Computed values

We ran r2SCAN-D4/SMD//B3LYP-D4 on the O-O-bond-conserving cleavage of the Si-N bond of Si(OH)3-N(SiH3)2 by H2O2 in water (cluster model of silicon nitride) (3 further explicit waters, etchant at 1 mol/L, associative path) (remark: this method missed its lab check) and found that its Gibbs energy of the reactant complex relative to the separated reactants (25 °C) is 11.8 kJ/mol, its Gibbs energy of the first intermediate relative to the separated reactants (adduct, 25 °C) is 66.4 kJ/mol, its Gibbs energy of the second transition state relative to the separated reactants (H transfer, 25 °C) is 84.8 kJ/mol, its Gibbs energy of the second intermediate relative to the separated reactants (adduct, 25 °C) is 44.9 kJ/mol, its Gibbs energy of the third transition state relative to the separated reactants (Si-N breaks, 25 °C) is 47.6 kJ/mol and its Gibbs energy of the product complex relative to the separated reactants (25 °C) is 4.2 kJ/mol.
We ran LC-ωPBE-D3(BJ)/SMD//B3LYP-D4 on the aqueous cleavage of the In-N bond of InF2(H2O)-NHIn(OH)2(H2O) (a cluster model of InN) by water (3 further explicit waters, in pure water, hydrolysis) (remark: this method missed its lab check; includes the metal's uptake of water; the metal may hold too few waters; forms with a further bridge, which can be much lower, were left out) and found that its Gibbs energy of the reactant complex relative to the separated reactants (25 °C) is -47.1 kJ/mol, its Gibbs energy of the transition state relative to the separated reactants (In-N breaks and H transfer, 25 °C) is 22.6 kJ/mol and its Gibbs energy of the product complex relative to the separated reactants (25 °C) is -54.3 kJ/mol.
We ran ωB97M-V/SMD//B3LYP-D4 on Ge–O bond cleavage in Ge(OGeH3)(OH)2-OGeH3 (a cluster model of GeO2) by OH⁻ in aqueous solution (3 further explicit waters, etchant at 1 mol/L, associative path) (remark: this method missed its lab check) and found that its Gibbs energy of the reactant complex relative to the separated reactants (25 °C) is -3.2 kJ/mol, its Gibbs energy of the first transition state relative to the separated reactants (Ge-O forms and H transfer, 25 °C) is 29.5 kJ/mol, its Gibbs energy of the intermediate relative to the separated reactants (adduct, 25 °C) is -10.9 kJ/mol, its Gibbs energy of the second transition state relative to the separated reactants (Ge-O breaks, 25 °C) is 27.5 kJ/mol and its Gibbs energy of the product complex relative to the separated reactants (25 °C) is 1.4 kJ/mol.
We ran PBE0-D3(BJ)/SMD//B3LYP-D4 on the aqueous Si-Si bond oxidation reaction Si(SiH3)F2-SiH3 + H2O2 (cluster model of silicon) (4 further explicit waters, etchant at 1 mol/L, multistep oxidation) (remark: this method missed its lab check) and found that its Gibbs energy of the reactant complex relative to the separated reactants (25 °C) is 28.1 kJ/mol, its Gibbs energy of the first transition state relative to the separated reactants (Si-O forms and H transfer, 25 °C) is 34.4 kJ/mol, its Gibbs energy of the intermediate relative to the separated reactants (adduct, 25 °C) is 33.9 kJ/mol, its Gibbs energy of the second transition state relative to the separated reactants (Si-O forms, Si-Si breaks, O-O breaks and H transfer, 25 °C) is 45.7 kJ/mol and its Gibbs energy of the product complex relative to the separated reactants (25 °C) is -497.0 kJ/mol.
We ran r2SCAN-D4/SMD//B3LYP-D4 on the aqueous cleavage of the Si-O bond of Si(OH)3-OB(OH)2 (a cluster model of borosilicate glass) by HF with H3PO4 (3 further explicit waters, etchant at 1 mol/L, its parts already together, associative path) (remark: this method missed its lab check) and found that its Gibbs energy of the reactant complex relative to the separated reactants (25 °C) is 10.4 kJ/mol, its Gibbs energy of the first transition state relative to the separated reactants (Si-F forms and 2 H transfers, 25 °C) is 53.7 kJ/mol, its Gibbs energy of the first intermediate relative to the separated reactants (adduct, 25 °C) is 13.2 kJ/mol, its Gibbs energy of the second transition state relative to the separated reactants (H transfer, 25 °C) is 19.4 kJ/mol, its Gibbs energy of the second intermediate relative to the separated reactants (adduct, 25 °C) is 5.9 kJ/mol and its Gibbs energy of the third intermediate relative to the separated reactants (adduct, 25 °C) is 12.3 kJ/mol.
When HF-assisted H2O2 oxidation of the Si–H bond in Si(SiH3)F2-H in water (Si cluster model) (3 further explicit waters, etchant at 1 mol/L, its parts already together, multistep oxidation) is calculated with PBE0-D3(BJ)/SMD//B3LYP-D4 (remark: this method missed its lab check), the Gibbs energy of the reactant complex relative to the separated reactants (25 °C) is 22.4 kJ/mol, the Gibbs energy of the intermediate relative to the separated reactants (adduct, 25 °C) is 32.7 kJ/mol, the Gibbs energy of the second transition state relative to the separated reactants (H-O forms, Si-H breaks, O-O breaks and H transfer, 25 °C) is 70.2 kJ/mol and the Gibbs energy of the product complex relative to the separated reactants (25 °C) is -446.9 kJ/mol.
When aqueous-phase scission of the silicon–oxygen bond in Si(OH)2F-OSiH3 (a molecular model for SiO2) by the F⁻ ion (1 further explicit water, etchant at 1 mol/L, associative path) is calculated with ωB97M-V/SMD//B3LYP-D4 (remark: this method missed its lab check; with so few waters the separated reactants lie too high, so the etchant seems too reactive), the Gibbs energy of the reactant complex relative to the separated reactants (25 °C) is -24.2 kJ/mol, the Gibbs energy of the first transition state relative to the separated reactants (Si-F forms, 25 °C) is -10.2 kJ/mol, the Gibbs energy of the intermediate relative to the separated reactants (adduct, 25 °C) is -41.8 kJ/mol, the Gibbs energy of the second transition state relative to the separated reactants (Si-O breaks and H transfer, 25 °C) is 22.3 kJ/mol and the Gibbs energy of the product complex relative to the separated reactants (25 °C) is -31.1 kJ/mol.
When the aqueous cleavage of the Ga-N bond of Ga(OH)2(H2O)-NH2 (a cluster model of GaN) by acid hydrolysis with H3O⁺ (3 further explicit waters, etchant at 1 mol/L, hydrolysis) is calculated with ωB97M-V/C-PCM//B3LYP-D4 (remark: this method missed its lab check; includes the metal's uptake of water; the metal may hold too few waters), the Gibbs energy of the reactant complex relative to the separated reactants (25 °C) is -19.2 kJ/mol.
When the aqueous cleavage of the Si-C bond of SiF3-C6H5 (a cluster model of a low-k film, as made or after a plasma) by HF2⁻ (3 further explicit waters, etchant at 1 mol/L, associative path) is calculated with r2SCAN-D4/SMD//B3LYP-D4 (remark: this method missed its lab check), the Gibbs energy of the reactant complex relative to the separated reactants (25 °C) is 21.9 kJ/mol, the Gibbs energy of the first intermediate relative to the separated reactants (adduct, 25 °C) is -14.6 kJ/mol, the Gibbs energy of the second transition state relative to the separated reactants (Si-F forms and H transfer, 25 °C) is 10.3 kJ/mol, the Gibbs energy of the second intermediate relative to the separated reactants (adduct, 25 °C) is -3.0 kJ/mol, the Gibbs energy of the third transition state relative to the separated reactants (Si-C breaks and H transfer, 25 °C) is 54.0 kJ/mol and the Gibbs energy of the product complex relative to the separated reactants (25 °C) is -115.7 kJ/mol.
When the aqueous reaction Si(NHSiH3)2(NH2)-NH2 + H2PO4⁻ (Si–N scission, SiN_x cluster model) (3 further explicit waters, etchant at 1 mol/L, associative path) is calculated with ωB97M-V/SMD//B3LYP-D4 (remark: this method missed its lab check), the Gibbs energy of the reactant complex relative to the separated reactants (25 °C) is 22.6 kJ/mol, the Gibbs energy of the first transition state relative to the separated reactants (Si-O forms, 25 °C) is 33.3 kJ/mol, the Gibbs energy of the first intermediate relative to the separated reactants (adduct, 25 °C) is -27.0 kJ/mol, the Gibbs energy of the second intermediate relative to the separated reactants (adduct, 25 °C) is -23.0 kJ/mol, the Gibbs energy of the second transition state relative to the separated reactants (H transfer, 25 °C) is -14.7 kJ/mol and the Gibbs energy of the third intermediate relative to the separated reactants (adduct, 25 °C) is -24.7 kJ/mol.
When Hf–O bond cleavage in Hf(OH)3-OHf(OH)3 (a cluster model of HfO2) by HF2⁻ in aqueous solution (6 further explicit waters, etchant at 1 mol/L, a path on which the metal first binds the new group) is calculated with r2SCAN-D4/SMD//B3LYP-D4 (remark: this method missed its lab check; includes the metal's uptake of water; the metal may hold too few waters; forms with a further bridge, which can be much lower, were left out), the Gibbs energy of the reactant complex relative to the separated reactants (25 °C) is -124.9 kJ/mol, the Gibbs energy of the first transition state relative to the separated reactants (Hf-F forms, 25 °C) is -93.7 kJ/mol, the Gibbs energy of the first intermediate relative to the separated reactants (with the bond whole and a new group other than water on the metal, 25 °C) is -144.5 kJ/mol, the Gibbs energy of the second transition state relative to the separated reactants (Hf-F forms, 25 °C) is -121.1 kJ/mol, the Gibbs energy of the second intermediate relative to the separated reactants (with the bond whole and a new group other than water on the metal, 25 °C) is -179.0 kJ/mol and the Gibbs energy of the third transition state relative to the separated reactants (Hf-O breaks, 25 °C) is -126.8 kJ/mol.
We ran PBE0-D3(BJ)/SMD//B3LYP-D4 on the aqueous cleavage of the Sn-O bond of Sn(CH3)2(OH)-OSn(OH)2CH3 (a cluster model of a tin-oxo resist) by acid hydrolysis with H3O⁺ (3 further explicit waters, etchant at 1 mol/L, hydrolysis) (remark: this method missed its lab check; includes the metal's uptake of water; the metal may hold too few waters; forms with a further bridge, which can be much lower, were left out) and found that its Gibbs energy of the reactant complex relative to the separated reactants (25 °C) is -31.2 kJ/mol and its Gibbs energy of the product complex relative to the separated reactants (25 °C) is -18.2 kJ/mol.
When water attack on the Si-H bond of the SiH2(GeH3)-H cluster (model for SiGe), aided by H3PO4, in aqueous solution (3 further explicit waters, etchant at 1 mol/L, direct path with no adduct) is calculated with ωB97M-V/C-PCM//B3LYP-D4 (remark: this method missed its lab check), the Gibbs energy of the reactant complex relative to the separated reactants (25 °C) is 39.6 kJ/mol, the Gibbs energy of the transition state relative to the separated reactants (Si-O forms, Si-H breaks and 4 H transfers, 25 °C) is 146.8 kJ/mol and the Gibbs energy of the product complex relative to the separated reactants (25 °C) is -24.6 kJ/mol.
When the H2O2-induced oxidation in water of the Ge–S linkage in a GeH2(OH)–SGeH3 cluster representing GeS2 (3 further explicit waters, etchant at 1 mol/L, multistep oxidation) is calculated with r2SCAN-D4/SMD//B3LYP-D4 (remark: this method missed its lab check), the Gibbs energy of the reactant complex relative to the separated reactants (25 °C) is 17.0 kJ/mol, the Gibbs energy of the first transition state relative to the separated reactants (S-O forms and O-O breaks, 25 °C) is 85.2 kJ/mol, the Gibbs energy of the first intermediate relative to the separated reactants (with the bond whole after the oxidant has split, 25 °C) is -73.6 kJ/mol and the Gibbs energy of the second transition state relative to the separated reactants (2 H transfers, 25 °C) is -71.2 kJ/mol.
When the aqueous cleavage of the Si-O bond of Si(OSiH3)2(O⁻)-OSiH3 (a cluster model of SiO2 in an alkali) by acid hydrolysis with H3O⁺ (3 further explicit waters, etchant at 1 mol/L, associative path) is calculated with LC-ωPBE-D3(BJ)/SMD//B3LYP-D4 (remark: this method missed its lab check), the Gibbs energy of the reactant complex relative to the separated reactants (25 °C) is -54.2 kJ/mol, the Gibbs energy of the first intermediate relative to the separated reactants (adduct, 25 °C) is -12.8 kJ/mol, the Gibbs energy of the second intermediate relative to the separated reactants (adduct, 25 °C) is 12.5 kJ/mol, the Gibbs energy of the third intermediate relative to the separated reactants (adduct, 25 °C) is 1.7 kJ/mol, the Gibbs energy of the fourth transition state relative to the separated reactants (Si-O breaks, 25 °C) is 7.0 kJ/mol and the Gibbs energy of the product complex relative to the separated reactants (25 °C) is -44.2 kJ/mol.
When the cleavage of the Si–H bond in Si(SiH3)3-H (Si cluster model) by aqueous OH⁻ (no further explicit waters, etchant at 1 mol/L, associative path) is calculated with PBE0-D3(BJ)/SMD//B3LYP-D4 (remark: this method missed its lab check; with so few waters the separated reactants lie too high, so the etchant seems too reactive), the Gibbs energy of the reactant complex relative to the separated reactants (25 °C) is 17.7 kJ/mol, the Gibbs energy of the intermediate relative to the separated reactants (adduct, 25 °C) is -17.2 kJ/mol, the Gibbs energy of the second transition state relative to the separated reactants (Si-H breaks and H transfer, 25 °C) is 27.8 kJ/mol and the Gibbs energy of the product complex relative to the separated reactants (25 °C) is -66.9 kJ/mol.
We ran ωB97M-V/C-PCM//B3LYP-D4 on Ge–H cleavage of Ge(GeH3)3-H by NH2O⁻ (germanium cluster model, aqueous) (3 further explicit waters, etchant at 1 mol/L, direct path with no adduct) (remark: this method missed its lab check) and found that its Gibbs energy of the reactant complex relative to the separated reactants (25 °C) is 37.1 kJ/mol, its Gibbs energy of the transition state relative to the separated reactants (Ge-O forms, Ge-H breaks and H transfer, 25 °C) is 124.0 kJ/mol and its Gibbs energy of the product complex relative to the separated reactants (25 °C) is 31.2 kJ/mol.
When the aqueous cleavage of the Si-Si bond of SiH3-SiH3 (a cluster model of silicon) by F⁻ (4 further explicit waters, etchant at 1 mol/L, associative path) is calculated with r2SCAN-D4/SMD//B3LYP-D4 (remark: this method missed its lab check), the Gibbs energy of the reactant complex relative to the separated reactants (25 °C) is 26.6 kJ/mol, the Gibbs energy of the first transition state relative to the separated reactants (Si-F forms, 25 °C) is 63.2 kJ/mol, the Gibbs energy of the first intermediate relative to the separated reactants (adduct, 25 °C) is 50.3 kJ/mol, the Gibbs energy of the second intermediate relative to the separated reactants (with the bond broken and a new group on the center, 25 °C) is 83.8 kJ/mol, the Gibbs energy of the third intermediate relative to the separated reactants (with the bond broken and a new group on the center, 25 °C) is 80.6 kJ/mol and the Gibbs energy of the fourth transition state relative to the separated reactants (H transfer, 25 °C) is 75.2 kJ/mol.
We ran ωB97M-V/SMD//B3LYP-D4 on the aqueous cleavage of the Si-Si bond of Si(SiH3)3-SiH3 (a cluster model of silicon) by HF2⁻ with NH4⁺ (3 further explicit waters, etchant at 1 mol/L, its parts already together, direct path with no adduct) (remark: this method missed its lab check) and found that its Gibbs energy of the reactant complex relative to the separated reactants (25 °C) is 31.7 kJ/mol, its Gibbs energy of the transition state relative to the separated reactants (Si-F forms, Si-Si breaks and H transfer, 25 °C) is 135.7 kJ/mol and its Gibbs energy of the product complex relative to the separated reactants (25 °C) is -32.9 kJ/mol.
We ran PBE0-D3(BJ)/SMD//B3LYP-D4 on Mo-O bond breaking by H2O in the water-solvated MoO2(OH)-OMoO2OH cluster model of MoO3 (2 further explicit waters, in pure water, hydrolysis) (remark: this method missed its lab check; includes the metal's uptake of water; the metal may hold too few waters; forms with a further bridge, which can be much lower, were left out) and found that its Gibbs energy of the reactant complex relative to the separated reactants (25 °C) is 2.8 kJ/mol, its Gibbs energy of the transition state relative to the separated reactants (Mo-O breaks, 25 °C) is 39.5 kJ/mol and its Gibbs energy of the product complex relative to the separated reactants (25 °C) is 3.5 kJ/mol.
When the aqueous cleavage of the Zr-N bond of Zr(OH)3-NHZr(OH)3 (a cluster model of the oxidised surface of a nitride of Zr) by HF2⁻ (3 further explicit waters, etchant at 1 mol/L, a path on which the metal first binds the new group) is calculated with LC-ωPBE-D3(BJ)/SMD//B3LYP-D4 (remark: this method missed its lab check; includes the metal's uptake of water; the metal may hold too few waters; forms with a further bridge, which can be much lower, were left out), the Gibbs energy of the reactant complex relative to the separated reactants (25 °C) is -132.6 kJ/mol, the Gibbs energy of the first transition state relative to the separated reactants (Zr-F forms, 25 °C) is -111.4 kJ/mol, the Gibbs energy of the first intermediate relative to the separated reactants (with the bond whole and a new group other than water on the metal, 25 °C) is -172.6 kJ/mol, the Gibbs energy of the second transition state relative to the separated reactants (Zr-F forms, 25 °C) is -150.2 kJ/mol, the Gibbs energy of the second intermediate relative to the separated reactants (with the bond whole and a new group other than water on the metal, 25 °C) is -215.9 kJ/mol and the Gibbs energy of the third transition state relative to the separated reactants (Zr-N breaks, 25 °C) is -144.2 kJ/mol.
When Mo-O bond breaking by HF(aq) in MoO3 modeled as a MoO2(OH)-OMoO2OH cluster (3 further explicit waters, etchant at 1 mol/L, a path on which the metal first binds the new group) is calculated with ωB97M-V/SMD//B3LYP-D4 (remark: this method missed its lab check; includes the metal's uptake of water; the metal may hold too few waters; forms with a further bridge, which can be much lower, were left out), the Gibbs energy of the reactant complex relative to the separated reactants (25 °C) is 12.2 kJ/mol, the Gibbs energy of the second transition state relative to the separated reactants (Mo-O breaks and H transfer, 25 °C) is 12.7 kJ/mol and the Gibbs energy of the product complex relative to the separated reactants (25 °C) is 4.6 kJ/mol.
When the Br2-induced oxidation in water of the Al–P linkage in an Al(OH)2(H2O)–PH2 cluster representing AlP (3 further explicit waters, etchant at 1 mol/L, multistep oxidation) is calculated with r2SCAN-D4/SMD//B3LYP-D4 (remark: this method missed its lab check; includes the metal's uptake of water; the metal may hold too few waters), the Gibbs energy of the reactant complex relative to the separated reactants (25 °C) is -3.5 kJ/mol, the Gibbs energy of the intermediate relative to the separated reactants (with the bond whole and no new group other than water on the metal after the oxidant has split, 25 °C) is -201.5 kJ/mol and the Gibbs energy of the product complex relative to the separated reactants (25 °C) is -348.0 kJ/mol.
When the aqueous cleavage of the Si-C bond of SiF3-CH=CH2 (a cluster model of a low-k film, as made or after a plasma) by F⁻ (3 further explicit waters, etchant at 1 mol/L, associative path) is calculated with LC-ωPBE-D3(BJ)/SMD//B3LYP-D4 (remark: this method missed its lab check), the Gibbs energy of the reactant complex relative to the separated reactants (25 °C) is 34.3 kJ/mol, the Gibbs energy of the first intermediate relative to the separated reactants (adduct, 25 °C) is -7.3 kJ/mol, the Gibbs energy of the second transition state relative to the separated reactants (Si-O forms, 25 °C) is 16.6 kJ/mol, the Gibbs energy of the second intermediate relative to the separated reactants (adduct, 25 °C) is 11.2 kJ/mol, the Gibbs energy of the third transition state relative to the separated reactants (Si-C breaks and H transfer, 25 °C) is 104.4 kJ/mol and the Gibbs energy of the product complex relative to the separated reactants (25 °C) is -102.1 kJ/mol.
We ran PBE0-D3(BJ)/SMD//B3LYP-D4 on the oxidative reaction of CH3C(O)OOH with the Si–Si linkage of the silicon model cluster Si(OH)3–SiH2F in aqueous medium (3 further explicit waters, etchant at 1 mol/L, multistep oxidation) (remark: this method missed its lab check) and found that its Gibbs energy of the reactant complex relative to the separated reactants (25 °C) is 15.2 kJ/mol, its Gibbs energy of the intermediate relative to the separated reactants (with the bond whole, 25 °C) is 26.0 kJ/mol, its Gibbs energy of the second transition state relative to the separated reactants (Si-O forms, Si-Si breaks and O-O breaks, 25 °C) is 47.6 kJ/mol and its Gibbs energy of the product complex relative to the separated reactants (25 °C) is -547.9 kJ/mol.
When the aqueous cleavage of the Si-N bond of Si(OSiH3)2(NH2)-NHSiH3 (a cluster model of silicon oxynitride) by water (helped by NH3) (3 further explicit waters, etchant at 1 mol/L, associative path) is calculated with PBE0-D3(BJ)/SMD//B3LYP-D4 (remark: this method missed its lab check), the Gibbs energy of the reactant complex relative to the separated reactants (25 °C) is 21.4 kJ/mol, the Gibbs energy of the first transition state relative to the separated reactants (Si-O forms and H transfer, 25 °C) is 44.3 kJ/mol, the Gibbs energy of the first intermediate relative to the separated reactants (adduct, 25 °C) is 40.1 kJ/mol, the Gibbs energy of the second transition state relative to the separated reactants (H transfer, 25 °C) is 42.1 kJ/mol, the Gibbs energy of the second intermediate relative to the separated reactants (adduct, 25 °C) is 0.0 kJ/mol and the Gibbs energy of the third intermediate relative to the separated reactants (adduct, 25 °C) is 14.7 kJ/mol.
We ran DLPNO-CCSD(T)/CBS//B3LYP-D4 plus ωB97M-V/SMD solvation on the aqueous cleavage of the Si-H bond of SiH2(SiH3)-H (a cluster model of silicon) by HF with H3O⁺ (3 further explicit waters, etchant at 1 mol/L, its parts already together, direct path with no adduct) (remark: this method missed its lab check) and found that its Gibbs energy of the reactant complex relative to the separated reactants (25 °C) is 34.8 kJ/mol, its Gibbs energy of the transition state relative to the separated reactants (Si-F forms, Si-H breaks and 3 H transfers, 25 °C) is 108.9 kJ/mol and its Gibbs energy of the product complex relative to the separated reactants (25 °C) is -45.3 kJ/mol.
When the hydrolysis of the Ge-Ge bond in Ge(GeH3)(OH)2-GeH3 (a cluster model of germanium) in aqueous solution (no further explicit waters, etchant at 1 mol/L, direct path with no adduct) is calculated with r2SCAN-D4/SMD//B3LYP-D4 (remark: this method missed its lab check), the Gibbs energy of the reactant complex relative to the separated reactants (25 °C) is 8.0 kJ/mol, the Gibbs energy of the transition state relative to the separated reactants (Ge-O forms, Ge-Ge breaks and H transfer, 25 °C) is 157.4 kJ/mol and the Gibbs energy of the product complex relative to the separated reactants (25 °C) is 2.0 kJ/mol.
When Ge-O bond breaking by H3PO4(aq) in SiGe modeled as a GeH(SiH3)2-OH cluster (3 further explicit waters, etchant at 1 mol/L, associative path) is calculated with ωB97M-V/SMD//B3LYP-D4 (remark: this method missed its lab check), the Gibbs energy of the reactant complex relative to the separated reactants (25 °C) is 16.6 kJ/mol, the Gibbs energy of the first transition state relative to the separated reactants (Ge-O forms and H transfer, 25 °C) is 40.9 kJ/mol, the Gibbs energy of the intermediate relative to the separated reactants (adduct, 25 °C) is 7.1 kJ/mol and the Gibbs energy of the product complex relative to the separated reactants (25 °C) is -1.4 kJ/mol.
When the aqueous cleavage of the Si-O bond of Si(OH)3-OC2H5 (a cluster model of deposited SiO2) by HF with H3O⁺ (3 further explicit waters, etchant at 1 mol/L, its parts already together, associative path) is calculated with r2SCAN-D4/SMD//B3LYP-D4 (remark: this method missed its lab check), the Gibbs energy of the reactant complex relative to the separated reactants (25 °C) is 16.6 kJ/mol, the Gibbs energy of the first transition state relative to the separated reactants (Si-F forms and 3 H transfers, 25 °C) is 55.1 kJ/mol, the Gibbs energy of the intermediate relative to the separated reactants (adduct, 25 °C) is 11.1 kJ/mol, the Gibbs energy of the second transition state relative to the separated reactants (Si-O breaks, 25 °C) is 16.5 kJ/mol and the Gibbs energy of the product complex relative to the separated reactants (25 °C) is -9.5 kJ/mol.
We ran LC-ωPBE-D3(BJ)/SMD//B3LYP-D4 on the Si(OH)F-Si bond along an edge of a ten-atom silicon cage with H caps, as on Si(100), under aqueous H2O2/F⁻ oxidation (3 further explicit waters, etchant at 1 mol/L, its parts already together, multistep oxidation) (remark: this method missed its lab check) and found that its Gibbs energy of the reactant complex relative to the separated reactants (25 °C) is 7.7 kJ/mol, its Gibbs energy of the first transition state relative to the separated reactants (Si-O forms and 2 H transfers, 25 °C) is 37.4 kJ/mol, its Gibbs energy of the intermediate relative to the separated reactants (adduct, 25 °C) is 23.0 kJ/mol, its Gibbs energy of the second transition state relative to the separated reactants (Si-O forms, Si-Si breaks, O-O breaks and 3 H transfers, 25 °C) is 62.8 kJ/mol and its Gibbs energy of the product complex relative to the separated reactants (25 °C) is -499.7 kJ/mol.
When the HCl-assisted oxidation by H2O2 in water of the Ge-Si bond in a GeH(SiH3)2-SiH3 cluster representing SiGe (3 further explicit waters, etchant at 1 mol/L, its parts already together, one-step oxidation) is calculated with r2SCAN-D4/SMD//B3LYP-D4 (remark: this method missed its lab check), the Gibbs energy of the reactant complex relative to the separated reactants (25 °C) is 33.8 kJ/mol, the Gibbs energy of the transition state relative to the separated reactants (Ge-O forms, Si-O forms, Ge-Si breaks, O-O breaks and 2 H transfers, 25 °C) is 93.5 kJ/mol and the Gibbs energy of the product complex relative to the separated reactants (25 °C) is -398.1 kJ/mol.